compound & symmetry & system & functional & remark & result \\
\hline
Bi2Sb4Se3Te6 & P3m1 & neutral Bi vacancy (next to 3 Se and 3 Te), 45-atom cell & r2SCAN+D3(BJ) & - & calculated energy gap between occupied and unoccupied states 0.000 eV \\
ordered Sn$_{0.5}$Ge$_{0.5}$ & P2$_{1}$ & neutral Sn-site vacancy (V$_{Sn}$) (site 3 of 3), supercell of 24 atoms & DFT-HSE06 & - & calculated energy gap between occupied and unoccupied states 0.000 eV \\
Ta$_{3}$S$_{5}$ & P1 & Cl substituting for S (Cl$_{S}$) (site 10 of 10), 5% Cl substitution & DFT-HSE06 & - & calculated energy gap between occupied and unoccupied states 0.000 eV \\
ZrHgS$_{2}$ & R-3m & neutral Hg-site vacancy (V$_{Hg}$), supercell of 28 atoms & DFT-r2SCAN & - & calculated energy gap between occupied and unoccupied states 0.175 eV \\
AgCu$_{2}$PS$_{4}$ & Pmn2$_{1}$ & Co substituting for P (Co$_{P}$), 1-in-4 replacement & ωB97X & - & calculated energy gap between occupied and unoccupied states 4.963 eV \\
Cd$_{3}$Hg$_{2}$ZnSe$_{6}$ & Pm & - & rev-vdW-DF2 & - & calculated energy gap between occupied and unoccupied states 0.021 eV \\
stannite CZTS & - & W substituting for Cu (W$_{Cu}$), 1-in-8 replacement & r2SCAN+D3(BJ) & - & calculated energy gap between occupied and unoccupied states 0.000 eV \\
CdAl2Te4 & P-42m & Ge substituting for Al, 1 in 8 & DFT (LDA) & - & calculated energy gap between occupied and unoccupied states 0.000 eV \\
Ga$_{3}$Al$_{2}$B$_{3}$P$_{8}$ & P222 & neutral B-site vacancy (V$_{B}$) (site 3 of 3), supercell of 32 atoms & DFT (LDA) & - & calculated energy gap between occupied and unoccupied states 0.000 eV \\
InGa3N2As2 & R3m & O substituting for N (next to 4 Ga), 25% O & HSE12 & - & calculated energy gap between occupied and unoccupied states 0.000 eV \\
ordered MoSe$_{1.5}$Te$_{0.5}$ & R3m & neutral Mo-site vacancy (V$_{Mo}$) (next to 6 Se), supercell of 24 atoms & vdW-DF-cx & doubtful: the moment doesn't fit the electron count, so bands are partly filled on this k-mesh & calculated energy gap between occupied and unoccupied states 0.000 eV \\
Ga$_{6}$PSb$_{5}$ & Pmm2 & neutral Sb interstitial (Sb$_{i}$), supercell of 24 atoms & DFT-HSE06 & - & calculated energy gap between occupied and unoccupied states 0.000 eV \\
Na$_{3}$Ca$_{2}$BiO$_{6}$ & Fddd & - & DD-r2SCANH & - & calculated energy gap between occupied and unoccupied states 4.317 eV \\
In$_{5}$Ga$_{2}$P$_{5}$As$_{2}$ & Cm & neutral As-site vacancy (V$_{As}$) (next to 3 Ga and 1 In), supercell of 42 atoms & DFT-HSE06 & - & calculated energy gap between occupied and unoccupied states 0.000 eV \\
LiBaSb & P6$_{3}$/mmc & Zn substituting for Li (Zn$_{Li}$), 1-in-8 replacement & DFT-HSE06 & - & calculated energy gap between occupied and unoccupied states 0.000 eV \\
Cu$_{2}$ZnGeTe$_{4}$ & I-4 & P substituting for Ge (P$_{Ge}$), 1-in-4 replacement & DFT-HSE06 & - & calculated energy gap between occupied and unoccupied states 0.000 eV \\
Mg$_{2}$AlTaN$_{4}$ & Pmn2$_{1}$ & C substituting for N (C$_{N}$) (site 3 of 3), 1-in-16 replacement & r2SCAN0 & - & calculated energy gap between occupied and unoccupied states 2.733 eV; M$_{tot}$ per cell 1 μB; maximum atom-resolved spin moment 0.345 μB \\
K2Cd3SnP4 & P1 & neutral Cu interstitial, 30-atom cell & optB88-vdW & - & calculated energy gap between occupied and unoccupied states 0.000 eV \\
ordered Sn$_{0.125}$Ge$_{0.625}$Si$_{0.25}$ & I-4 & In substituting for Sn (In$_{Sn}$), 20% In substitution & DFT (LDA) & - & calculated energy gap between occupied and unoccupied states 0.000 eV \\
SnGe2Si5 & Pmm2 & neutral Si vacancy (next to 2 Ge and 2 Si), 32-atom cell & DFT-HSE06 & - & calculated energy gap between occupied and unoccupied states 0.000 eV \\
Ga5Al3As4Sb4 & Cm & Sn substituting for Sb (site 1 of 4), 1 in 8 & PBEsol+D3(BJ) & - & calculated energy gap between occupied and unoccupied states 0.000 eV \\
Nb$_{3}$Se$_{5}$ & P1 & - & DFT-r2SCAN & - & calculated energy gap between occupied and unoccupied states 0.000 eV \\
delafossite copper aluminum oxide & R-3m & Fe substituting for Cu (Fe$_{Cu}$), 14.3% Fe substitution & DFT-HSE06 & - & calculated energy gap between occupied and unoccupied states 2.057 eV; M$_{tot}$ per cell 3 μB; maximum atom-resolved spin moment 3.085 μB \\
tantalum dioxyfluoride (TaO$_{2}$F) & Imma & Hf substituting for Ta (Hf$_{Ta}$), 1-in-8 replacement & PBEsol0 & - & calculated energy gap between occupied and unoccupied states 0.000 eV; maximum atom-resolved spin moment 0.202 μB \\
In4PAs2Sb & P-4m2 & Se substituting for P, 1 in 4 & TM & - & calculated energy gap between occupied and unoccupied states 0.000 eV \\
copper(I) tetraiodomercurate(II) (Cu$_{2}$HgI$_{4}$) & P-42m & Br substituting for I (Br$_{I}$), 1-in-16 replacement & DFT-HSE06 & - & calculated energy gap between occupied and unoccupied states 1.426 eV \\
Y$_{2}$CrMnO$_{6}$ & P2$_{1}$/c & neutral Cr-on-Y antisite defect (Cr$_{Y}$), supercell of 40 atoms & DFT-PBEsol & not the ground state & calculated energy gap between occupied and unoccupied states 0.092 eV \\
AgCuCdGeSe$_{4}$ & I-4 & Zn substituting for Ag (Zn$_{Ag}$), 1-in-4 replacement & DFT-HSE06 & - & calculated energy gap between occupied and unoccupied states 0.000 eV \\
wurtzite-stannite Ag$_{2}$HgSnSe$_{4}$ & - & Te substituting for Ag (Te$_{Ag}$), 1-in-8 replacement & DFT-r2SCAN & - & calculated energy gap between occupied and unoccupied states 0.156 eV \\
ordered SnSe$_{0.25}$Te$_{0.75}$ & P2/c & neutral Sn-on-Se antisite defect (Sn$_{Se}$), supercell of 32 atoms & DFT-r2SCAN & doubtful: the cells may differ in a second way, such as a distortion that only some of them made, so their differences needn't come from the stated change & calculated energy gap between occupied and unoccupied states 0.000 eV \\
tellurium tetrabromide (TeBr$_{4}$) & C2/c & neutral Br-site vacancy (V$_{Br}$) (1-fold site), supercell of 30 atoms & HSE06+D3(BJ) & - & calculated energy gap between occupied and unoccupied states 1.420 eV; M$_{tot}$ per cell 1 μB; maximum atom-resolved spin moment 0.377 μB \\
Cd6HgS3Te4 & R3m & neutral S vacancy (site 3 of 3), 42-atom cell & DFT (LDA) & - & calculated energy gap between occupied and unoccupied states 0.000 eV \\